Within rVV10, TiWS3Se (P3m1) is found to have a mean atomic volume of 19.8 Å^3/atom.
Within MACE-MPA-0 (machine-learned potential), ordered Rb2Te0.5S0.5Se2 (Cm, monoclinic) (+1.6% isotropic strain within the (100) plane) is found to have a mean atomic volume of 37.7 Å^3/atom.
Within DFT-r2SCAN, ordered Cd0.375Hg0.25Zn0.375S (P3m1, trigonal) (-1.5% axial strain in the [0001] direction) is found to have a mean atomic volume of 23.2 Å^3/atom.
Within PET-OMat-S (machine-learned potential), SnZn8 (I4/mmm, tetragonal) is found to have a mean atomic volume of 16.8 Å^3/atom.